Simulation summary

DFT-r2SCAN gives the (101) facet of Ge<sub>2</sub>NbRu<sub>3</sub> in P4/mmm (5.7 Å slab) a surface formation energy of 1.99 J/m².
DFT-r2SCAN predicts that the (100) facet of Ir<sub>2</sub>Ti in Cmmm (7.7 Å slab) has a surface formation energy of 3.18 J/m².